Calculated properties

Calculations on a native Hf interstitial in Hf1 Si1 (space group Pnma) with PBEsol + transition-state theory with r²SCAN vibrations (remark: the same calculation in r2SCAN missed its lab check on diffusion in compounds; its lowest form is Hf on Si's site plus Si interstitial; a lower path may exist) yield a log10 of the defect's own diffusion coefficient in cm²/s at 300 °C (along c) of -16.7.
With HSE06-D3(BJ)//r²SCAN+rVV10, we obtain for the reaction GeH4 → GeH3* + H* on bare Si(100), with buckled dimers (p(2×2)) (1.18 nm² cell) (remark: not checked against measurements) a reaction energy (from the separated reactants to the adsorbed products) of -2.42 eV.